First-principles data

| formula | space group | method | transport spin polarization (negative if minority spins dominate) [%] | rms Fermi velocity [10⁵ m/s] | ω_p,min over all directions [eV] | ρλ figure of merit [10⁻¹⁶ Ω m²] | best-axis ρλ product [10⁻¹⁶ Ω m²] | product of bulk resistivity and mean free path along the least favourable axis [10⁻¹⁶ Ω m²] |
|---|---|---|---|---|---|---|---|---|
| La3Ac3B2N7 | Cm | r2SCAN+rVV10 | 0.0 | 4.91 | 1.16 | 80.2 | 44.1 | 174.2 |